Computed values

| compound | method | remark | result |
|---|---|---|---|
| AlInAs₂(100) [zincblende (110)] covered by cubic CdS(110), lattice match 3 | HSE06 | this method missed its lab check | valence-band offset (CdS minus AlInAs₂) -1.28 eV; conduction-band offset (CdS minus AlInAs₂) -0.58 eV |
| Y(0001) bonded to KCl(001) | r2SCAN+rVV10 with HSE06 band edges | - | n-SBH 1.31 eV |
| trigonal La₂O₃(0001) on top of Mo(111) | r2SCAN+rVV10 | an idealized interface; this method failed its lab check | static (relaxed-ion) inverse interfacial capacitance -0.4 m²/F; interface contribution to EOT (relaxed ions) -0.1 Å |
| CdGeAs₂(110) covered by CuInSe₂(110) | r2SCAN+rVV10 with HSE06 band edges | not checked against measurements | valence-band offset (CuInSe₂ minus CdGeAs₂) -0.35 eV; conduction-band offset (CuInSe₂ minus CdGeAs₂) -0.06 eV |
| Pt(111) on Hf-ended SrHfO3(101) (orthorhombic perovskite structure) | r2SCAN+rVV10 with HSE06 band edges | - | n-SBH 3.47 eV |
| Cu–AlN(0001) interface | r2SCAN with HSE06 band edges | this method failed its lab check | n-SBH 2.54 eV; p-SBH 3.07 eV |
| KrF₂(101) covered by Cu₂CdSiS₄(010) | r2SCAN+rVV10 with HSE06 band edges | - | valence-band offset (Cu₂CdSiS₄ minus KrF₂) 2.40 eV; conduction-band offset (Cu₂CdSiS₄ minus KrF₂) 0.11 eV |
| junction between Sr₀.₅Pb₀.₅Zr₀.₇₅Ti₀.₂₅O₃ and AgTaO₃ on NdScO₃(001) | a dielectric-dependent hybrid+SOC | - | valence-band offset (Sr₀.₅Pb₀.₅Zr₀.₇₅Ti₀.₂₅O₃ minus AgTaO₃) 0.375 eV; calculated bandgap of Sr₀.₅Pb₀.₅Zr₀.₇₅Ti₀.₂₅O₃ 3.403 eV; calculated bandgap of AgTaO₃ 3.193 eV |